Within r²SCAN, RaAlSi5O2N7 in P1 is found to have a formation enthalpy of -1.77 eV per atom. Within r²SCAN, orthorhombic SrSiN2 in Cmce, no. 64 is found to have a formation enthalpy of -1.39 eV per atom.